Simulation summary

1. Ca3CrTa3N8 in R-3m: r2SCAN meta-GGA E<sub>form</sub> -1.30 eV per atom
2. tetragonal Ba<sub>3</sub>Sb<sub>2</sub>O<sub>7</sub> in I4/mmm: r2SCAN meta-GGA E<sub>form</sub> -2.29 eV per atom
3. monoclinic LiVO<sub>2</sub>F<sub>2</sub> in P2<sub>1</sub>/c: r2SCAN meta-GGA E<sub>form</sub> -2.84 eV per atom
4. Ba2Mg3AlSn4 in P-4m2: r2SCAN meta-GGA E<sub>form</sub> -0.50 eV per atom
5. orthorhombic Ba<sub>2</sub>PO<sub>3</sub>N in Pnma: r2SCAN meta-GGA E<sub>form</sub> -2.61 eV per atom
6. MgRhSi in Pnma: r2SCAN meta-GGA E<sub>form</sub> -0.74 eV per atom
7. tetragonal Y<sub>4</sub>Cu<sub>3</sub>Sb<sub>8</sub> in I-42m: r2SCAN meta-GGA E<sub>form</sub> -0.74 eV per atom
8. trigonal KAgCeF<sub>6</sub> in P-3: r2SCAN meta-GGA E<sub>form</sub> -3.23 eV per atom
9. orthorhombic Ca<sub>2</sub>ZnAs<sub>2</sub> in Ibam: r2SCAN meta-GGA E<sub>form</sub> -1.13 eV per atom
10. cubic BaCaYSbO<sub>6</sub> in F-43m: r2SCAN meta-GGA E<sub>form</sub> -2.84 eV per atom
11. tetragonal Y<sub>2</sub>Mg<sub>2</sub>Ag in I4/mmm: r2SCAN meta-GGA E<sub>form</sub> -0.17 eV per atom
12. triclinic C<sub>24</sub>H<sub>22</sub>N<sub>4</sub>O<sub>6</sub> in P-1: r²SCAN+rVV10 E<sub>form</sub> -0.20 eV per atom
13. tetragonal ZnGa<sub>5</sub>Bi in P4/mmm: r2SCAN meta-GGA E<sub>form</sub> 0.16 eV per atom
14. monoclinic K<sub>2</sub>LiF<sub>4</sub> in C2/m: r2SCAN meta-GGA E<sub>form</sub> -2.56 eV per atom
15. orthorhombic YSc<sub>2</sub>Ru in Immm: r2SCAN meta-GGA E<sub>form</sub> -0.30 eV per atom
16. tetragonal Sr<sub>4</sub>Pt<sub>3</sub>Bi<sub>8</sub> in P-4m2: r²SCAN+rVV10 E<sub>form</sub> -0.61 eV per atom
17. monoclinic Li<sub>3</sub>PaBr<sub>2</sub>Cl<sub>6</sub> in C2/m: r²SCAN+rVV10 E<sub>form</sub> -1.97 eV per atom
18. BaCoZn2Ge in P4/mmm: r2SCAN meta-GGA E<sub>form</sub> -0.20 eV per atom
19. Cs3LiMn2Br9 in P-3m1: r²SCAN+U+rVV10 E<sub>form</sub> -1.59 eV per atom
20. monoclinic MnFe in Cm: r2SCAN meta-GGA E<sub>form</sub> 0.06 eV per atom
21. trigonal ordered Cs<sub>0.5</sub>Rb<sub>1.5</sub>OsO<sub>4</sub> in P-3m1: r2SCAN meta-GGA E<sub>form</sub> -1.47 eV per atom
22. monoclinic La<sub>8</sub>ZnSi<sub>2</sub> in C2/m: r2SCAN meta-GGA E<sub>form</sub> -0.34 eV per atom
23. monoclinic SrAgSnTe<sub>3</sub> in P2<sub>1</sub>/m: r²SCAN+rVV10 E<sub>form</sub> -0.73 eV per atom
24. rhombohedral LaInTe<sub>2</sub> in R3m: r²SCAN+rVV10 E<sub>form</sub> -1.18 eV per atom
25. cubic LiPtAl<sub>2</sub> in Fm-3m: r2SCAN meta-GGA E<sub>form</sub> -0.89 eV per atom
26. monoclinic Au<sub>4</sub>Zn<sub>5</sub>Al in C2/m: r2SCAN meta-GGA E<sub>form</sub> -0.19 eV per atom
27. hexagonal Y<sub>3</sub>HgCd<sub>3</sub>Ga<sub>2</sub> in P-62m: r2SCAN meta-GGA E<sub>form</sub> -0.59 eV per atom
28. rhombohedral LaNi<sub>2</sub>Si in R-3m: r2SCAN meta-GGA E<sub>form</sub> -0.66 eV per atom
29. monoclinic TiPd<sub>8</sub>In<sub>2</sub> in C2/m: r2SCAN meta-GGA E<sub>form</sub> -0.51 eV per atom
30. tetragonal LaPtSi in I4<sub>1</sub>md: r2SCAN meta-GGA E<sub>form</sub> -1.25 eV per atom
31. orthorhombic NbMnP<sub>2</sub> in Pnma: r2SCAN meta-GGA E<sub>form</sub> -0.79 eV per atom
32. tetragonal HNbRh₂Ru in #123: r2SCAN meta-GGA E<sub>form</sub> -0.38 eV per atom